{"compound": "CaGa2O2Se2", "space_group": "P-3m1", "method": "r2SCAN+rVV10, averaged at 300 K", "direction-averaged hole mass [m₀]": 0.85}
{"compound": "Sr2GaGeN", "space_group": "P21/m", "method": "a calculation of effective masses (r2SCAN on HSE06's structure, without spin-orbit coupling)", "direction-averaged hole mass [m₀]": 0.22, "electron DOS mass [m₀]": 1.53, "lightest principal electron mass [m₀]": 0.36, "largest principal value of the conduction-band effective mass tensor [m₀]": 2.35, "vertical energy gap from the conduction band edge to the next band up [eV]": 0.06, "hole density-of-states effective mass [m₀]": 0.56}